Calculated properties

r²SCAN on r²SCAN+rVV10 geometries predicts that a free-standing (010) film of 6 cation layers cut from polar orthorhombic (Pca21) HfO2 (polar axis c, 2×1 cell, bare, doped with 1 La for Hf and 1 interstitial H per 53 Å² cell, dopants in the outermost cation layer at the face with the higher vacuum level before doping) (remark: the same calculation in r2SCAN+rVV10 missed its lab check) has a segregation energy, E(La at site) − E(La at slab centre) of -2.087 eV per La.
r²SCAN+rVV10 gives a substrate-free Hf₀.₅Zr₀.₅O₂ film 6 cation layers thick, cut parallel to the (101) plane of the tetragonal P42/nmc crystal (indexed on a 3.6 × 3.6 × 5.2 Å cell, Hf and Zr in alternate planes, with 2 H2O taken up on each face, doped with 2 La for Hf and 1 O vacancy per 45 Å² cell, dopants in the outermost cation layer at the face with the higher vacuum level before doping) (remark: this method missed its lab check; includes a lasting rearrangement of the host; the doped film is only metastable with the dopants in the middle) a segregation energy, E(La at site) − E(La at slab centre) of -0.630 eV per La.